DFT results

PBEsol predicts that WMo3 (space group P2/m) has a minimum distance from Mo to its nearest neighbors of 2.713 angstrom and a longest Mo–neighbour distance in the first coordination sphere of 2.720 angstrom.

PBE+D3(BJ) predicts that ordered W0.25Mo0.75Te2 (space group Pm, No. 6) has a minimum distance from Mo to its nearest neighbors of 2.695 angstrom and a longest Mo–neighbour distance in the first coordination sphere of 2.878 angstrom.

PBEsol predicts that WMoO6 (space group P4mm) (-0.8% biaxial strain in the (001) plane) (remark: doubtful) has a minimum distance from Mo to its nearest neighbors of 1.714 angstrom.

r2SCAN gives ZrWMo2N4 (space group P2/m, No. 10) a minimum distance from Mo to its nearest neighbors of 2.192 angstrom and a longest Mo–neighbour distance in the first coordination sphere of 2.229 angstrom.